Crystal  Space group  Functional  Calculated smallest direct gap [eV]
C$_{13}$H$_{11}$Br$_2$N$_2$Sb  Cm  DD-RSH-CAM  4.479